DFT results

monoclinic InS4Sb [P2/m], (011) surface plane, half a layer of Sb termination above 2 S by r2SCAN+rVV10 => surface relaxation Δz of the outer Sb atoms (relative to the slab center, outward positive) -0.01 Å
perovskite CuO3Se [Pnma], (110) surface plane, O termination above Se, O, O and 2 Cu by r²SCAN => surface relaxation Δz of the outer O atoms (relative to the slab center, outward positive) -0.08 Å
KSmF4 [Pnma], (001) surface, ending in K over F by r²SCAN => surface relaxation Δz of the outer K atoms (relative to the slab center, outward positive) -0.15 Å
alpha-O9P2Zr2 [C2/m], (20-1) surface plane, O termination above O and P by r²SCAN => surface relaxation Δz of the outer O atoms (relative to the slab center, outward positive) -0.03 Å
Bi2Ge2O7 [C2/m], (001) surface, ending in half a plane of Bi over 3 O by r²SCAN => surface relaxation Δz of the outer Bi atoms (relative to the slab center, outward positive) -0.29 Å
tetragonal Au2Mn [I4/mmm], (101) surface plane, Au termination above Mn by r²SCAN => surface relaxation Δz of the outer Au atoms (relative to the slab center, outward positive) -0.06 Å
ilmenite-type CuO3V [R-3], (20-25) surface plane, 2 O termination above Cu by r²SCAN => surface relaxation Δz of the outer O atoms (relative to the slab center, outward positive) -0.05 Å
trigonal GaGeO3 [P-31m], (10-11) surface plane, O termination above Ga by r²SCAN => surface relaxation Δz of the outer O atoms (relative to the slab center, outward positive) 0.07 Å
Li4UO5 [I4/m], (001) surface, ending in Li4UO5 over Li4UO5 by r²SCAN => surface relaxation Δz of the outer Li atoms (relative to the slab center, outward positive) -0.16 Å, surface relaxation Δz of the outer U atoms (relative to the slab center, outward positive) 0.03 Å
TbAu2Si2 [I4/mmm], (001) surface, ending in half a plane of Au over Si by r²SCAN => surface relaxation Δz of the outer Au atoms (relative to the slab center, outward positive) -0.56 Å
hexagonal BCo4Tb [P6/mmm], (10-11) surface plane, half a layer of Tb termination above Co by r²SCAN => surface relaxation Δz of the outer Tb atoms (relative to the slab center, outward positive) -0.03 Å
monoclinic B6Ca2O11 [P2_1/c], (001) surface plane, BO (out of BO2) termination above B, O (out of BO2), O, BO, BO, CaO2, 2 O, BO, Ca, BO, BO, Ca, BO, 2 O, CaO2, BO, BO, O and BO2 by r²SCAN => surface relaxation Δz of the outer O atoms (relative to the slab center, outward positive) -0.39 Å, surface relaxation Δz of the outer B atoms (relative to the slab center, outward positive) -0.64 Å